Computed values

compound & space group & functional & density [g/cm³] & energy above competing phases [meV/atom] & cohesive energy [eV/atom] & states at Fermi level [per eV per atom] \\
\hline
monoclinic Cu2PdTe6 & P2_1/c & r²SCAN+rVV10 & 7.65 & 24 & 3.18 & 0.47 \\